Cd₃Se₂Te (#156), +3% biaxial strain in the (0001) plane by SevenNet-0 (machine-learned potential) => strain energy E_s 9.525 meV atom⁻¹, mean in-plane stress (negative in compression) 1.591 GPa
Hf₃Pt₂SSe₉ (#156), +1% uniaxial strain along [1-100], other dimensions held by rVV10 => strain energy E_s 0.933 meV atom⁻¹, σ (uniaxial, tension positive) 1.222 GPa
Li₁₀N₃Br (#187), -1% biaxial strain in the (0001) plane by MACE-MPA-0+D3(BJ) (machine-learned potential) => strain energy E_s 0.961 meV atom⁻¹, mean in-plane stress (negative in compression) -1.305 GPa
Hf₂GaN (#194), +1.5% uniaxial strain along [1-100], other dimensions held by GAM => strain energy E_s 3.008 meV atom⁻¹, σ (uniaxial, tension positive) 4.311 GPa
3R-WSe₂, +1% biaxial strain in the (0001) plane by r²SCAN+D3(BJ) => strain energy E_s 2.917 meV atom⁻¹, mean in-plane stress (negative in compression) 2.309 GPa
ZnSeF (#5), +2.4% biaxial strain in the (001) plane by MACE-MPA-0+D3(BJ) (machine-learned potential) => strain energy E_s 3.556 meV atom⁻¹, mean in-plane stress (negative in compression) 1.108 GPa
Mg₂ZnCdSe₄ (#8), +1% biaxial strain in the (010) plane by SOGGA => strain energy E_s 1.230 meV atom⁻¹, mean in-plane stress (negative in compression) 0.844 GPa
MgCd₅Te₆ (#21), +1.5% shear strain between [010] and [001] by r²SCAN+D3(BJ) => strain energy E_s 0.473 meV atom⁻¹, shear stress 0.293 GPa
coloradoite (HgTe), -1.2% biaxial strain in the (001) plane by SOGGA => strain energy E_s 1.165 meV atom⁻¹, mean in-plane stress (negative in compression) -0.469 GPa
Ti₃MoCuNi (#139), +2% biaxial strain in the (110) plane by EAM (force field) (remark: doubtful: it relaxed to a cell whose proportions differ from the given one's by over 8%) => strain energy E_s 5.191 meV atom⁻¹, mean in-plane stress (negative in compression) 2.719 GPa
Al₄P₂AsSb (#38), +0.75% biaxial strain in the (001) plane by GFN1-xTB (tight binding) => strain energy E_s 0.661 meV atom⁻¹, mean in-plane stress (negative in compression) 0.638 GPa
tetragonal WO₃ (#130), +1.5% uniaxial strain along [110] by PET-OMAD-S (machine-learned potential) => strain energy E_s 2.193 meV atom⁻¹, σ (uniaxial, tension positive) 3.600 GPa